{"formula": "InBN2", "sg": "P-4m2", "case": "uniaxially strained by +1.5% along [110]", "xc": "PET-MAD-S 1.6 (machine-learned potential)", "average volume per atom [Å³/atom]": 10}